DFT results

formula	space group	case	method	result
Zn5In2S8	I-4m2	-	DFT (r2SCAN)	lattice parameter a 7.691 Å; c 10.96 Å
PdNiGe	P4/nmm	Mo substituting for Pd, 12.5% Mo	DFT (r2SCAN)	lattice parameter a 3.604 Å; c 6.242 Å; mean distance between the dopant and its 13 nearest neighbours 2.844 Å; relative change in mean atomic volume 0.145 %
HfTi2Sb	-	(001) film, about 8 Å thick (on the ordered crystal's own axes)	DFT (PBEsol)	lattice parameter a 3.889 Å; unit-cell edge length b 20.00 Å; mean nearest-neighbor separation 2.764 Å; height difference Δz between the highest and lowest atoms 6.480 Å
Co2AuTe4	I41/amd	Ni substituting for Co, 1 in 8	DFT (PBEsol)	lattice parameter a 7.650 Å; c 10.80 Å; mean distance between the dopant and its 6 nearest neighbours 2.568 Å; relative change in mean atomic volume 0.486 %
K2ScTlI6	R3	I-site Se (site 2 of 2), 1/24 substitution	hybrid DFT (HSE06)	lattice parameter a 8.509 Å; c 21.86 Å; average nearest-neighbor distance at the doped site 2.621 Å; relative change in mean atomic volume -0.903 %
Zr2Pd9Ga	P4/mmm	Zr-site Hf, 1/4 substitution	DFT (r2SCAN)	lattice parameter a 3.971 Å; c 11.81 Å; mean distance between the dopant and its 12 nearest neighbours 2.808 Å; relative change in mean atomic volume -0.213 %
K2Sc2Bi2Se	I4/mmm	-	DFT (r2SCAN)	lattice parameter a 5.091 Å; c 17.97 Å
NiAs-type AlAs	P63/mmc	Hg substituting for Al, 1 in 18	DFT (r2SCAN)	lattice parameter a 3.772 Å; c 5.968 Å; mean distance between the dopant and its 6 nearest neighbours 2.759 Å; relative change in mean atomic volume 1.658 %